DFT results

1. Zr2CoNi (P21/m, monoclinic), (010) surface, 6.0 Å slab: DFT-HSE06 workfunction 3.99 eV